Formula, Symmetry, Case, Theory, Remark, Result
mono-H-terminated Ge(100)-(2×1) (one H bonded to each dimer atom) following adsorption of 2.3 HF per nm², -, 1.28 nm² surface cell, RPBE//r2SCAN+rVV10, "a rebuilt layer, which a real surface needn't reach; r2SCAN+rVV10 missed its lab check on level shifts", shift of the vacuum level from the unmodified surface (against the potential deep in the slab) 0.44 eV
"hydroxylated m-HfO2(-111), 2.3 terminal OH nm⁻² and 2.3 bridging OH nm⁻²", -, "ordered monolayer of the silanetriol C8H20O3Si (O-H* + R-Si(OH)3 → O-Si(OH)2R* + H2O, R = octyl), Γ = 2.29 molecules nm⁻², 1/cell", r2SCAN+rVV10 on rev-vdW-DF2 geometries, "not checked against measurements; the silanes aren't cross-linked; protons moved, so the layer isn't quite the equation's product; includes a rearrangement of the surface", "reaction energy per molecule (from the uncoated surface and the gas, negative if favourable) -2.29 eV"
4H-SiC, P63mc, "Be on Si's site next to S on C's site, 4H polytype, charge +1, spin 1/2, on the hexagonal site of Si and the quasi-cubic site of C, about C1 symmetry, nucleus: S with 1 Be at 2.09 Å and 3 Si at 2.17 to 2.19 Å, part of the defect, 3.08 Å from the atom with the most spin", r2SCAN on HSE06 geometries, the isotropic part lacks core polarization, isotropic ³³S hyperfine coupling a 5.39 MHz; axial ³³S hyperfine coupling b (A∥ = a + 2b) 2.80 MHz
"CH3CHCH3* → CH3CHCH2* + H*, Al/Cu-terminated θ-CuAl2(101)", -, -, rev-vdW-DF2, this method missed its lab check, activation barrier from the adsorbed reactant 1.44 eV
reaction AlI3* → AlI2* + I* on Al/Ni-terminated NiAl(110) precovered with 3.7 (Cp) per nm², -, surface cell area 1.64 nm², harmonic transition-state theory on r2SCAN+rVV10//rev-vdW-DF2, "the same calculation in rev-vdW-DF2 missed its lab check on clean surfaces' barriers; the barrier may be too high, as the path starts above the reactants' lowest state; the saddle has no imaginary mode on a rigid slab; any barrier to entering the layer is left out; may be too fast, as any rise to the separated fragments isn't counted", "log10 of the reaction probability per collision from the gas (300 °C, if the layer doesn't block it) -6.5"
amorphous In-Ga-Zn oxide (In:Ga:Zn = 1:3:6), -, "O atom (bonded to 2 Ga and 1 Zn at 1.85 to 2.00 Å), defect-free, quenched sample 5", HSE06 on r2SCAN geometries, such values missed their lab check; a learned potential made the glass, quadrupole coupling C_Q of ¹⁷O 4.61 MHz
"amorphous Al2O3 bearing F, in a rearranged configuration", -, "one impact of a neutral 35 eV Ar atom, normally incident, aimed 1.32 Å from F at height 0.7 Å and 1.45 Å from Al at depth 0.5 Å, substrate temperature 0 K, depths relative to the highest substrate atom, negative above it", r2SCAN molecular dynamics, "one trajectory, not a mean; a learned potential made the glass", kinetic energy of the projectile (at 32 fs) 14.02 eV; kinetic energy of the projectile (at 34.8 fs) 10.53 eV; kinetic energy of the projectile (at 58.1 fs) 4.20 eV; kinetic energy of the projectile (at 90.7 fs) 1.82 eV; kinetic energy of the projectile (at 131.7 fs) 2.90 eV; kinetic energy of the projectile (at 165.2 fs) 3.16 eV
"Pca2₁ ZrO2 with 6.25% Ga on cation sites, compensated by vacancies on 1.56% of O sites", -, "(001) thin film, in-plane biaxial strain +3%, one Zr30Ga2O63 quasirandom supercell, homogeneous ferroelectric switching along the Pbcm path in which O²⁻ penetrates the cation planes", HSE06 on r2SCAN+rVV10 geometries, the polar phase is strongly distorted, calculated band gap (at the transition state) 4.5 eV
the Mo adatom on Mo/Si-terminated C11b MoSi2(103), -, ideal cut, RPBE, the same calculation in r2SCAN missed its lab check on pure metals' adatoms; its lowest form is Mo on Si's site plus Si adatom; a lower path may exist; this ideal face wouldn't be stable in equilibrium, migration barrier (across [010]) 1.40 eV; saddle-point energy relative to the unreconstructed defect (across [010]) 0.63 eV
t-phase ZrO2 (P42/nmc) doped with 3.12% Al (cation-site basis) and 1.56% H (anion-site basis), -, "relaxed lattice parameters and positions (zero stress), one Zr31AlO63H SQS, no configurational averaging", GGA-PBEsol, the same calculation in r2SCAN+rVV10 missed its lab check, mean static permittivity (at fixed strain) 47.1; lowest principal static permittivity (at fixed strain) 20.2; middle principal static permittivity (at fixed strain) 59.3; highest principal static permittivity (at fixed strain) 61.6
pristine β-Si3N4(10-10), -, "Cl atom (bonded to Si of the surface; one of 2 alike) of reacted SiCl4 (split into Cl2Si (on N) and 2 × Cl (on Si)), adsorbate coverage of 0.76 per nm²", HSE06 ΔSCF on r2SCAN+rVV10 geometries, "its lab check passed, but had no case like this; other products may be lower", "core-level Cl 2p3/2 binding energy (from the vacuum level of the adsorbate-free surface, calibrated to one measured line) 205.26 eV"
O on ethylbenzene-precovered Ru(10-15) (1.8 molecules nm⁻²), -, "1.69 nm² cell, PhEt: ethylbenzene", rev-vdW-DF2, -, net Bader charge on the adsorbate -0.86 e; work function change on adsorption 0.10 eV; highest harmonic wavenumber of the adsorbate 543 cm-1